Computed values

sulvanite-type Cu3NbSe4, temperature: 300 by PET-OMAD => phonon thermal conductivity in the direction of highest conductivity at 300 K from Boltzmann transport calculations with an ML potential 5.22 W/(m·K), κ_L along the lowest-κ direction at 300 K (MLIP, BTE) 5.22 W/(m·K), κ_L anisotropy (max/min) at 300 K from the phonon BTE with an ML potential 1.00, direction-averaged LTC in the isotopically pure limit at 300 K (MLP-based phonon BTE) 5.28 W/(m·K), MLIP-BTE average phonon linewidth normalized by frequency at 300 K 1.9 %, MFP below which phonons contribute 50% of κ_lat at 300 K (ML potential, BTE) 91.0 nm
orthorhombic BaHf2O5 (No. 65), temperature: 300 by PET-OMAD => phonon thermal conductivity in the direction of highest conductivity at 300 K from Boltzmann transport calculations with an ML potential 10.55 W/(m·K), κ_L along the lowest-κ direction at 300 K (MLIP, BTE) 4.30 W/(m·K), κ_L anisotropy (max/min) at 300 K from the phonon BTE with an ML potential 2.45, direction-averaged LTC in the isotopically pure limit at 300 K (MLP-based phonon BTE) 7.59 W/(m·K), MLIP-BTE average phonon linewidth normalized by frequency at 300 K 2.3 %, MFP below which phonons contribute 50% of κ_lat at 300 K (ML potential, BTE) 15.1 nm